{"formula": "AgAlSe2", "sg": "Pna21", "case": "on the lattice of AgAlS2", "xc": "PBEsol", "remark": "doubtful: a control may not isolate what it is meant to, or may not be quite as described", "electron effective mass [electron masses]": 0.23}
{"formula": "Ag3Ti5", "sg": "P4/mmm", "xc": "r2SCAN", "volume [Å³ per atom]": 17.1}
{"formula": "C10H10Br4N2Pt", "sg": "C2/m", "xc": "HSE06+D3", "calculated smallest direct gap [eV]": 1.778}
{"formula": "SnAgSb", "sg": "P3m1", "case": "-0.5% equibiaxial strain in (0001)", "xc": "r2SCAN", "volume [Å³ per atom]": 25.5}
{"formula": "CoAu7", "sg": "Fm-3m", "xc": "PBEsol", "remark": "not the ground state", "bulk modulus [GPa]": 168}
{"formula": "AlGa4InN6", "sg": "P3", "case": "under uniaxial strain of -1.5% in the [0001] direction", "xc": "MVS", "onset of strong absorption (10 per μm) [eV]": 4.128, "reflectance at 589 nm [%]": 15.98, "refractive index at 589 nm": 2.332, "extinction coefficient at 589 nm": 0.000, "refractive index at 193 nm": 2.744, "extinction coefficient at 193 nm": 0.867}
{"formula": "Rb4HClBr2", "sg": "P2/m", "xc": "PBEsol", "calculated smallest direct gap [eV]": 3.655}
{"formula": "HgPbS2", "sg": "P3m1", "xc": "HSE06", "calculated smallest direct gap [eV]": 1.437}
{"formula": "VAl3C2P2", "sg": "P-3m1", "xc": "HSE06", "formation energy [eV per atom]": -0.19}
{"formula": "Ti2HfN3", "sg": "P2_1/m", "xc": "r2SCAN", "remark": "without LO-TO splitting", "highest zone-center phonon [cm⁻¹]": 607}
{"formula": "TaWNb2S8", "sg": "P3m1", "xc": "r2SCAN+D3(BJ)", "elastic constant C33 [GPa]": 56.32, "elastic constant C44 [GPa]": 9.41, "Poisson's ratio (Hill average)": 0.273}
{"formula": "ZrTb3P4", "sg": "Cmmm", "xc": "PET-OMat-S (machine-learned potential)", "shear modulus (Hill average) [GPa]": 63.70, "Young's modulus (Hill average) [GPa]": 156.9, "Poisson's ratio (Hill average)": 0.232, "longitudinal speed of sound in a polycrystal [km/s]": 5.250, "transverse speed of sound in a polycrystal [km/s]": 3.101, "elastic Debye temperature [K]": 366.8}